{"formula": "iridium cluster containing 6 atoms on alpha-cristobalite SiO2(101), single silanol density 4.9 per nm²", "case": "lowest form found, unreacted with the surface", "xc": "r2SCAN+rVV10", "remark": "this method missed its lab check; may include a change of the surface itself; rests on an intact structure that is metastable against reacting with the surface; the program warned about an electronic state", "average adatom–adatom binding energy per atom of the cluster, isolated-adatom reference (positive = attractive) [eV]": 3.00, "reaction energy for cluster(N) → cluster(N−1) + isolated adatom, all adsorbed [eV]": 4.52, "excess energy per atom relative to the bulk metal [eV]": 3.26, "mean adsorption energy per atom relative to free atoms (positive = exothermic) [eV]": 4.32, "energy cost of dividing into two surface-bound clusters with 4 and 2 atoms [eV]": 4.64, "energy cost of dividing into two surface-bound clusters with 3 and 3 atoms [eV]": 5.02}
{"formula": "a 2-atom Sb cluster on W(110)", "case": "lowest form found, unreacted with the surface", "xc": "r2SCAN+rVV10", "remark": "this method missed its lab check", "average adatom–adatom binding energy per atom of the cluster, isolated-adatom reference (positive = attractive) [eV]": -0.12, "reaction energy for cluster(N) → cluster(N−1) + isolated adatom, all adsorbed [eV]": -0.23, "mean adsorption energy per atom relative to free atoms (positive = exothermic) [eV]": 4.82}
{"formula": "3-atom Pt nanocluster on the hydroxylated α-Al2O3(0001) surface carrying 15.3 bridging OH per nm²", "case": "lowest form found, unreacted with the surface", "xc": "r2SCAN+rVV10", "remark": "this method missed its lab check", "average adatom–adatom binding energy per atom of the cluster, isolated-adatom reference (positive = attractive) [eV]": 1.35, "reaction energy for cluster(N) → cluster(N−1) + isolated adatom, all adsorbed [eV]": 2.24, "excess energy per atom relative to the bulk metal [eV]": 2.77, "mean adsorption energy per atom relative to free atoms (positive = exothermic) [eV]": 3.34}
{"formula": "Ru_3/ZrN(100) (clean surface)", "case": "lowest form found, unreacted with the surface", "xc": "DFT (PBEsol)", "remark": "the same calculation in r2SCAN+rVV10 missed its lab check", "average adatom–adatom binding energy per atom of the cluster, isolated-adatom reference (positive = attractive) [eV]": 0.54, "reaction energy for cluster(N) → cluster(N−1) + isolated adatom, all adsorbed [eV]": 0.91, "excess energy per atom relative to the bulk metal [eV]": 1.86, "mean adsorption energy per atom relative to free atoms (positive = exothermic) [eV]": 5.91}
{"formula": "3-atom ruthenium nucleus on the surface of monolayer WSe2", "case": "lowest form found, unreacted with the surface", "xc": "r2SCAN+rVV10", "remark": "this method missed its lab check", "average adatom–adatom binding energy per atom of the cluster, isolated-adatom reference (positive = attractive) [eV]": 0.84, "excess energy per atom relative to the bulk metal [eV]": 3.67, "mean adsorption energy per atom relative to free atoms (positive = exothermic) [eV]": 3.00}
{"formula": "cobalt cluster (n = 3) on a bare TiN(111) substrate with an titanium-terminated surface", "case": "lowest form found, unreacted with the surface", "xc": "r2SCAN+rVV10", "remark": "this method missed its lab check; the slab's magnetism may be an artefact; its magnetic state differs between methods", "average adatom–adatom binding energy per atom of the cluster, isolated-adatom reference (positive = attractive) [eV]": 0.28, "reaction energy for cluster(N) → cluster(N−1) + isolated adatom, all adsorbed [eV]": 0.59, "mean adsorption energy per atom relative to free atoms (positive = exothermic) [eV]": 4.45}
{"formula": "a 2-atom Ti cluster on bare InP(110)", "case": "lowest form found, including any reaction with the surface", "xc": "DFT (PBEsol)", "remark": "the same calculation in r2SCAN+rVV10 missed its lab check; an atom lies within the surface; it reacts with the surface, and a lower structure may well be missing", "average adatom–adatom binding energy per atom of the cluster, isolated-adatom reference (positive = attractive) [eV]": 0.46, "excess energy per atom relative to the bulk metal [eV]": 0.41, "mean adsorption energy per atom relative to free atoms (positive = exothermic) [eV]": 5.41}
{"formula": "Rh_2 on bare Ge(100)-p(2×2) with tilted (buckled) dimers", "case": "lowest form found, including any reaction with the surface", "xc": "rev-vdW-DF2", "remark": "the same calculation in r2SCAN+rVV10 missed its lab check; an atom lies within the surface; may include a change of the surface itself; it reacts with the surface, and a lower structure may well be missing", "average adatom–adatom binding energy per atom of the cluster, isolated-adatom reference (positive = attractive) [eV]": 0.77}
{"formula": "a 2-atom Pt cluster on bare GaN(10-10)", "case": "lowest form found, unreacted with the surface", "xc": "rev-vdW-DF2", "remark": "the same calculation in r2SCAN+rVV10 missed its lab check", "average adatom–adatom binding energy per atom of the cluster, isolated-adatom reference (positive = attractive) [eV]": 0.22, "reaction energy for cluster(N) → cluster(N−1) + isolated adatom, all adsorbed [eV]": 0.44, "excess energy per atom relative to the bulk metal [eV]": 1.65}
{"formula": "Cu_n cluster (n = 4) on Si0.5Ge0.5(100)-(2×1) precovered with one H per dimerized surface atom", "case": "lowest form found, unreacted with the surface", "xc": "HSE06+D3(BJ)//r2SCAN+rVV10", "remark": "the same calculation in r2SCAN+rVV10 missed its lab check; an atom lies within the surface; includes the cost of raising sunken adatoms to the surface; rests on an intact structure that is metastable against reacting with the surface; the flat form isn't level", "average adatom–adatom binding energy per atom of the cluster, isolated-adatom reference (positive = attractive) [eV]": 0.62}
{"formula": "Al_2 cluster adsorbed on Pt(111)", "case": "lowest form found, unreacted with the surface", "xc": "DFT (PBEsol)", "remark": "the same calculation in r2SCAN+rVV10 missed its lab check", "average adatom–adatom binding energy per atom of the cluster, isolated-adatom reference (positive = attractive) [eV]": -0.05, "reaction energy for cluster(N) → cluster(N−1) + isolated adatom, all adsorbed [eV]": -0.10, "excess energy per atom relative to the bulk metal [eV]": -1.32, "mean adsorption energy per atom relative to free atoms (positive = exothermic) [eV]": 5.13}
{"formula": "a 6-atom Au cluster on bare monoclinic HfO2(-111)", "case": "lowest form found, unreacted with the surface", "xc": "rev-vdW-DF2", "remark": "the same calculation in r2SCAN+rVV10 missed its lab check; rests on an intact structure that is metastable against reacting with the surface", "average adatom–adatom binding energy per atom of the cluster, isolated-adatom reference (positive = attractive) [eV]": 1.28, "reaction energy for cluster(N) → cluster(N−1) + isolated adatom, all adsorbed [eV]": 1.98, "excess energy per atom relative to the bulk metal [eV]": 0.95, "mean adsorption energy per atom relative to free atoms (positive = exothermic) [eV]": 2.42, "energy cost of dividing into two surface-bound clusters with 4 and 2 atoms [eV]": 0.69, "energy cost of dividing into two surface-bound clusters with 3 and 3 atoms [eV]": 2.19}
{"formula": "Ir_3 cluster adsorbed on Ta(110)", "case": "lowest form found, unreacted with the surface", "xc": "RPBE", "remark": "the same calculation in r2SCAN+rVV10 missed its lab check", "average adatom–adatom binding energy per atom of the cluster, isolated-adatom reference (positive = attractive) [eV]": -0.19, "excess energy per atom relative to the bulk metal [eV]": -0.89, "mean adsorption energy per atom relative to free atoms (positive = exothermic) [eV]": 7.42}
{"formula": "Ir_2 on bare Si(100)-p(2×2) with tilted (buckled) dimers", "case": "lowest form found, including any reaction with the surface", "xc": "HSE06+D3(BJ)//r2SCAN+rVV10", "remark": "the same calculation in r2SCAN+rVV10 missed its lab check; an atom lies within the surface; may include a change of the surface itself; it reacts with the surface, and a lower structure may well be missing; the program warned about an electronic state", "average adatom–adatom binding energy per atom of the cluster, isolated-adatom reference (positive = attractive) [eV]": 0.47}
{"formula": "Pd_3 cluster adsorbed on Cu(111)", "case": "lowest form found, unreacted with the surface", "xc": "DFT (PBEsol)", "remark": "the same calculation in r2SCAN+rVV10 missed its lab check", "average adatom–adatom binding energy per atom of the cluster, isolated-adatom reference (positive = attractive) [eV]": 0.33, "reaction energy for cluster(N) → cluster(N−1) + isolated adatom, all adsorbed [eV]": 0.59, "excess energy per atom relative to the bulk metal [eV]": 0.65, "mean adsorption energy per atom relative to free atoms (positive = exothermic) [eV]": 3.80}
{"formula": "4-atom Ir nanocluster on the clean (10-10) face of wurtzite-type ZnO", "case": "lowest form found, unreacted with the surface", "xc": "rev-vdW-DF2", "remark": "the same calculation in r2SCAN+rVV10 missed its lab check; rests on an intact structure that is metastable against reacting with the surface; the flat form isn't level", "average adatom–adatom binding energy per atom of the cluster, isolated-adatom reference (positive = attractive) [eV]": 2.16, "reaction energy for cluster(N) → cluster(N−1) + isolated adatom, all adsorbed [eV]": 3.06, "excess energy per atom relative to the bulk metal [eV]": 2.68, "mean adsorption energy per atom relative to free atoms (positive = exothermic) [eV]": 5.03, "energy cost of dividing into two surface-bound clusters with 2 and 2 atoms [eV]": 3.47}
{"formula": "Ni_6 cluster adsorbed on Ti(0001)", "case": "lowest form found, unreacted with the surface", "xc": "r2SCAN+rVV10", "remark": "this method missed its lab check; a larger cell may hold a lower, longer shape; the slab's magnetism may be an artefact; a cluster changed between flat and heaped in this method", "average adatom–adatom binding energy per atom of the cluster, isolated-adatom reference (positive = attractive) [eV]": 0.38, "reaction energy for cluster(N) → cluster(N−1) + isolated adatom, all adsorbed [eV]": 0.55, "excess energy per atom relative to the bulk metal [eV]": -0.01, "mean adsorption energy per atom relative to free atoms (positive = exothermic) [eV]": 4.86, "energy cost of dividing into two surface-bound clusters with 4 and 2 atoms [eV]": 0.63, "energy cost of dividing into two surface-bound clusters with 3 and 3 atoms [eV]": 0.63}
{"formula": "a 2-atom Ti cluster on bare TiC(100)", "case": "lowest form found, unreacted with the surface", "xc": "r2SCAN+rVV10", "remark": "this method missed its lab check", "average adatom–adatom binding energy per atom of the cluster, isolated-adatom reference (positive = attractive) [eV]": 0.12, "reaction energy for cluster(N) → cluster(N−1) + isolated adatom, all adsorbed [eV]": 0.23, "excess energy per atom relative to the bulk metal [eV]": 0.97, "mean adsorption energy per atom relative to free atoms (positive = exothermic) [eV]": 3.90}
{"formula": "a 2-atom Rh cluster on bare β-Mo2N(001)", "case": "lowest form found, unreacted with the surface", "xc": "r2SCAN+rVV10", "remark": "this method missed its lab check; rests on an intact structure that is metastable against reacting with the surface; the slab's magnetism may be an artefact", "average adatom–adatom binding energy per atom of the cluster, isolated-adatom reference (positive = attractive) [eV]": -0.30, "reaction energy for cluster(N) → cluster(N−1) + isolated adatom, all adsorbed [eV]": -0.59, "excess energy per atom relative to the bulk metal [eV]": 0.94, "mean adsorption energy per atom relative to free atoms (positive = exothermic) [eV]": 4.85}
{"formula": "Ru_n cluster (n = 2) on a 4H-SiC(0001) slab with all top Si atoms singly H-terminated", "case": "lowest form found, including any reaction with the surface", "xc": "HSE06+D3(BJ)//r2SCAN+rVV10", "remark": "the same calculation in r2SCAN+rVV10 missed its lab check; it reacts with the surface, and a lower structure may well be missing", "average adatom–adatom binding energy per atom of the cluster, isolated-adatom reference (positive = attractive) [eV]": 0.92, "mean adsorption energy per atom relative to free atoms (positive = exothermic) [eV]": 3.85}
{"formula": "Au_3/GaAs(110) (clean surface)", "case": "lowest form found, unreacted with the surface", "xc": "r2SCAN+rVV10", "remark": "this method missed its lab check", "average adatom–adatom binding energy per atom of the cluster, isolated-adatom reference (positive = attractive) [eV]": 0.58, "reaction energy for cluster(N) → cluster(N−1) + isolated adatom, all adsorbed [eV]": 0.78, "excess energy per atom relative to the bulk metal [eV]": 0.77, "mean adsorption energy per atom relative to free atoms (positive = exothermic) [eV]": 3.05}
{"formula": "graphene-supported Ru_5 cluster", "case": "lowest form found, unreacted with the surface", "xc": "rev-vdW-DF2", "remark": "the same calculation in r2SCAN+rVV10 missed its lab check", "average adatom–adatom binding energy per atom of the cluster, isolated-adatom reference (positive = attractive) [eV]": 2.19, "reaction energy for cluster(N) → cluster(N−1) + isolated adatom, all adsorbed [eV]": 3.58, "excess energy per atom relative to the bulk metal [eV]": 3.14, "mean adsorption energy per atom relative to free atoms (positive = exothermic) [eV]": 4.02, "energy cost of dividing into two surface-bound clusters with 3 and 2 atoms [eV]": 4.61}
{"formula": "W_5/TaC(100) (clean surface)", "case": "lowest form found, unreacted with the surface", "xc": "r2SCAN+rVV10", "remark": "this method missed its lab check; the program warned about an electronic state", "average adatom–adatom binding energy per atom of the cluster, isolated-adatom reference (positive = attractive) [eV]": 2.13, "reaction energy for cluster(N) → cluster(N−1) + isolated adatom, all adsorbed [eV]": 2.39, "excess energy per atom relative to the bulk metal [eV]": 1.94, "mean adsorption energy per atom relative to free atoms (positive = exothermic) [eV]": 6.41, "energy cost of dividing into two surface-bound clusters with 3 and 2 atoms [eV]": 3.71}
{"formula": "Pt 2-atom cluster on the bare (001) face of tetragonal W2N (β-Mo2N-type)", "case": "lowest form found, unreacted with the surface", "xc": "r2SCAN+rVV10", "remark": "this method missed its lab check; rests on an intact structure that is metastable against reacting with the surface; the slab's magnetism may be an artefact; the surface is metastable, as it has a lower form", "average adatom–adatom binding energy per atom of the cluster, isolated-adatom reference (positive = attractive) [eV]": -0.67, "reaction energy for cluster(N) → cluster(N−1) + isolated adatom, all adsorbed [eV]": -1.33, "excess energy per atom relative to the bulk metal [eV]": 0.19, "mean adsorption energy per atom relative to free atoms (positive = exothermic) [eV]": 5.92}